First-principles data

| formula | space group | system | method | result |
|---|---|---|---|---|
| NaNiSe2 | C2/c | +1% biaxial strain in the (001) plane | DFT-PBE | average volume per atom 22.7 Å³ per atom |
| La2RuAlO6 | P4/mmm | at 3 GPa | r2SCAN+rVV10 | theoretical electronic band gap 0.00 eV |
| RbKLu2S4 | C2/m | - | DFT-PBE | mean bond length between the Lu site and its 6 nearest neighbours 2.723 Å |
| CaMoO2S | P4/mmm | - | DFT-r2SCAN | theoretical electronic band gap 0.00 eV |